crystal; symmetry; case; functional; remark; surface energy [J/m2]
GaAl3PAs3; Cm; (010) surface, 4.0 Å film; PBEsol+D3(BJ); doubtful: it includes the strain energy of another functional's geometry; 0.9
fluorite-type platinum dialuminide; Fm-3m; (111)-oriented surface, 6.8 Å thick; PW91; doubtful: it includes the strain energy of another functional's geometry; 1.2
Ni3Sn; P6_3/mmc; (0001)-oriented surface, 8.4 Å thick; PET-OMat-S (machine-learned potential); -; 1.4
GaBSb2; R3m; (11-20)-oriented surface, 4.1 Å thick; DFT-PBE; -; 0.3
YScAlN3; P3m1; (11-20) surface, 4.8 Å film; DFT-PBEsol; -; 2.6
B3BiAsSb; P3m1; (11-20)-oriented surface, 3.7 Å thick; DFT-PBE; doubtful: it includes the strain energy of another functional's geometry; 0.7
NaAuPb; Fmmm; (110)-oriented surface, 9.8 Å thick; DFT-PBEsol; -; 0.5
FeMn; Pm-3m; (110) surface, 5.9 Å film; MS2; doubtful: it includes the strain energy of another functional's geometry; 1.7
InBP2; P3m1; (11-20)-oriented surface, 5.5 Å thick; r²SCAN+SOC; doubtful: it includes the strain energy of another functional's geometry; 0.3
Hg2ZnSTe2; Imm2; (010)-oriented surface, 6.6 Å thick; DFT-PBEsol; -; 0.3
zinc-blende boron arsenide; -; (110)-oriented surface, 5.1 Å thick; DFT-PBEsol; -; 1.7
orthorhombic osmium diboride; Pmmn; (100)-oriented surface, 7.2 Å thick; DFT-PBE; -; 2.5